We ran PET-OMAD-S (machine-learned potential) on PbBaSr$_2$Te$_4$ (space group P2/m) and found that its Hill shear modulus is 18.68 GPa, its Young's modulus (Voigt–Reuss–Hill average) is 47.70 GPa, its ν$_H$ is 0.277, its longitudinal acoustic velocity (polycrystalline average) is 3.240 km s⁻¹, its polycrystalline shear wave velocity is 1.800 km s⁻¹ and its Debye temperature from elastic constants is 179.0 K. We ran optPBE-vdW on AlTiHf$_2$C$_4$ (space group Pmmm) and found that its atomic volume is 11.6 Å³/atom. We ran N12 on Na2BaSrSb2 (space group P-4m2) and found that its calculated smallest direct gap is 1.270 eV. When Ga$_5$InP$_3$As$_3$ (space group P3m1) is calculated with DFT-PBEsol, the calculated smallest direct gap is 0.234 eV. We ran DFT (r2SCAN) on ordered Ge$_2$Te$_{0.5}$Se$_{0.5}$S$_2$ (space group P1) and found that its static dielectric constant κ is 7.4. We ran HISS on ordered Hg$_{0.75}$Cd$_{0.25}$S (space group P-43m) and found that its calculated band-gap energy is 1.20 eV. We ran DFT (LDA) on Al$_4$In$_2$Ag$_3$Li$_3$Se$_{12}$ (space group I-4) (remark: doubtful: it includes the strain energy of another functional's geometry) and found that its formation energy is -0.74 eV atom⁻¹. When CuCa$_2$Si (space group Amm2) is calculated with DFT (r2SCAN), the formation energy is -0.36 eV atom⁻¹. When Ru$_6$TiW (space group P-6m2) is calculated with DFT-PBEsol, the bulk elastic modulus is 306 GPa. We ran PET-OMAD-S (machine-learned potential) on Zr3Li3Cu2 (space group P-62m) and found that its formation energy is 0.09 eV atom⁻¹. We ran DFT (r2SCAN) on YBaO2Cl (space group P4mm) (remark: doubtful: two programs disagree under PBEsol) and found that its hole effective mass (harmonic mean over directions) is 4.431 mₑ. When Al$_5$InAs$_3$Sb$_3$ (space group P3m1) ((11-20) biaxial strain, ε$_∥$ = -1.5%, ε$_⊥$ = 0) is calculated with PET-OMAD-S (machine-learned potential), the lowest Γ-point phonon frequency excluding acoustic modes (imaginary reported as negative) is 30.58 cm^-1.